Crystal & Symmetry & System & Functional & Remark & Result \\
\hline
PdTi$_7$Ge$_4$ & P$\bar{3}$m1 & - & HISS & - & density of states within about 0.4 eV of the Fermi energy 0.441 states/eV per atom \\
S2As2O9 & P21/c & at 2 GPa & optB88-vdW & doubtful: the result may have an error that comes from the set-up or the analysis & CBM effective mass 1.70 m0 \\
Hf$_2$MnFeIr$_2$Al$_2$ & P$\bar{4}$m2 & - & PET-OMat-S (machine-learned potential) & - & C$_{44}$ 89.06 GPa; ν$_H$ 0.295; v$_L$ (polycrystal) 4.938 km/s; polycrystalline shear wave velocity 2.664 km/s; θ$_D$ from elastic constants 360.2 K \\
Sc3BiN & Pm-3m & on the lattice of Sc3InN & hybrid DFT (HSE06) & - & calculated band gap 0.00 eV \\
NbMo$_2$Se$_4$Te$_2$ & P$\bar{6}$m2 & - & rev-vdW-DF2 & - & formation energy from the elements -0.54 eV/atom \\
MnCu$_{14}$Sn & P4/mmm & - & DFT (r2SCAN) & - & average volume per atom 12.3 Å³/atom \\
CsY$_2$TlS$_4$ & P$\bar{6}$m2 & - & SG4 & without LO-TO splitting & highest-frequency Γ mode without LO–TO splitting 305 cm-1 \\
InB$_5$P$_3$As$_3$ & Cm & - & DFT (PBEsol) & - & formation energy from the elements -0.01 eV/atom \\
HgSe$_2$ & Fm$\bar{3}$m & - & rSCAN & - & average volume per atom 25.6 Å³/atom \\
C40 chromium disilicide & - & [0001] axis strained by +1%, remaining dimensions unchanged & SevenNet-l3i5 (machine-learned potential) & - & strain energy E$_s$ 1.226 meV per atom; longitudinal stress in uniaxial tension (+) or compression (−) 3.240 GPa \\
Al$_4$SeS$_3$ & Cm & - & DFT (LDA) & doubtful & CBM effective mass 0.43 m0 \\
LiMnBiO & Pmma & - & r2SCAN+rVV10 & - & calculated band gap 0.00 eV \\
TaV$_3$Co$_4$Ge$_4$ & P$\bar{1}$ & - & hybrid DFT (HSE06) & doubtful: it includes the strain energy of another functional's geometry & energy relative to the Pm ordering 2.316 meV per atom \\
Sn$_2$Cd$_2$SeTe$_3$ & Cmmm & with the lattice vectors of Sn$_2$Ge$_2$SeTe$_3$ & DFT (r2SCAN) & - & density of states within about 0.2 eV of the Fermi energy 0.200 states/eV per atom \\
MgCu$_2$TiSe$_4$ & I$\bar{4}$ & with the lattice vectors of MgCu$_2$TiS$_4$ & HSEsol & - & calculated lowest direct bandgap 2.261 eV \\
Hf3PdCu2Zn3 & P-62m & - & MACE-MPA-0 (machine-learned potential) & - & average volume per atom 16.4 Å³/atom \\
Mn$_3$FeCo$_2$Ni$_6$ & Pmm2 & +1% biaxial strain parallel to (001) & hybrid DFT (HSE06) & - & calculated band gap 0.00 eV \\
AgHg$_2$GaS$_4$ & I$\bar{4}$2m & - & hybrid DFT (HSE06) & - & formation energy from the elements -0.42 eV/atom \\
Y2NiAl4Ge2 & I4/mmm & - & hybrid DFT (HSE06) & doubtful & density of states within about 0.2 eV of the Fermi energy 0.288 states/eV per atom \\
In$_4$BP$_2$As$_3$ & R3m & - & DFT (PBEsol) & - & average volume per atom 24.2 Å³/atom \\
Nb$_2$Co$_8$NiGa & P3m1 & - & SevenNet-0 (machine-learned potential) & - & lowest Γ-point phonon frequency excluding acoustic modes (imaginary reported as negative) -47.46 cm-1 \\
ZrGe$_3$O$_8$ & C2/m & - & MACE-MPA-0 (machine-learned potential) & - & formation energy from the elements -2.14 eV/atom \\
Pd$_5$Cu$_3$ & P4/mmm & sheared by +1.5% between the [100] and [001] axes & DFT (r2SCAN) & - & calculated band gap 0.00 eV \\
FePt2Pd & Pmmm & - & EAM (force field) & - & average volume per atom 13.8 Å³/atom \\